Calculated properties

Formula	System	Functional	Remark	Switching barrier Eb [meV per formula unit]	Energy offset of the reversed-polarization state from the starting state, without dopant migration [meV per formula unit]	Half of the polarisation reversal 2P_s along the c-axis [μC cm⁻²]
polar orthorhombic (Pca21) ZrO2 with Ti on 6.25% of the cation sites	(001) film at 0% biaxial strain, one quasi-random Zr30Ti2O64 cell, uniform polarization reversal through the tetragonal structure	DFT-LDA	not checked against measurements	41.0	2.5	56.8